## AlPt (P213, #198), isolated [111] nanowire with a diameter of 1.18 nm, made, wire stoichiometry Al32Pt32, 64 atoms in the 1D unit cell, temperature 300 K, axial current flow
RPBE on rescaled r2SCAN geometries results
remark: not checked against measurements; the k-mesh may miscount a channel
conductance in the ballistic limit: 3.65 G₀
ballistic conductance normalised to cross-sectional area: 0.250 ×10¹⁵ S/m²
(G_bal/A)/(G_bal/A)_bulk: 1.08
conductivity relative to bulk at the same constant relaxation time: 0.471

## rhodium silicide (RhSi) (P213, #198), isolated [100] nanowire with a diameter of 1.15 nm, made, wire stoichiometry Rh19Si19, 38 atoms in the 1D unit cell, temperature 300 K, axial current flow
PBEsol on rescaled r2SCAN geometries results
remark: not checked against measurements
conductance in the ballistic limit: 3.73 G₀
ballistic conductance normalised to cross-sectional area: 0.278 ×10¹⁵ S/m²
(G_bal/A)/(G_bal/A)_bulk: 2.83
conductivity relative to bulk at the same constant relaxation time: 1.74

## niobium (Nb) (Im-3m, #229), isolated [100] nanowire with a diameter of 0.79 nm, made, 9 atoms per unit cell, T = 300 K, transport along the wire axis
RPBE on rescaled r2SCAN geometries results
remark: not checked against measurements; functionals differ widely on its moments; the k-mesh may miscount a channel
ballistic conductance G with a rigid -0.2 eV shift of the Fermi level: 9.12 G₀
ballistic conductance G with a rigid -0.1 eV shift of the Fermi level: 11.4 G₀
ballistic conductance G with a rigid +0.1 eV shift of the Fermi level: 11.2 G₀
ballistic conductance G with a rigid +0.2 eV shift of the Fermi level: 11.4 G₀

## titanium nitride (TiN) (Fm-3m, #225), isolated [110] nanowire with a diameter of 1.21 nm, made, wire stoichiometry Ti18N18, 36 atoms in the 1D unit cell, temperature 300 K, axial current flow
r2SCAN results
remark: not checked against measurements; magnetic here, unlike the bulk, perhaps spuriously
conductance in the ballistic limit: 3.09 G₀
ballistic conductance normalised to cross-sectional area: 0.210 ×10¹⁵ S/m²
(G_bal/A)/(G_bal/A)_bulk: 0.167
conductivity relative to bulk at the same constant relaxation time: 0.0711
ballistic conductance fraction max(G↑, G↓)/(G↑ + G↓): 50 %